Calculated properties

an isolated system of one neutral rubidium atom and one neutral tin atom (lowest electronic state found, spin-unrestricted) was studied in scalar-relativistic r2SCAN, where its expectation value of S² (2.2 Å apart) equals 0.76, its expectation value of S² (2.4 Å apart) equals 3.75, its expectation value of S² (2.6 Å apart) equals 3.75 and its expectation value of S² (2.8 Å apart) equals 3.75.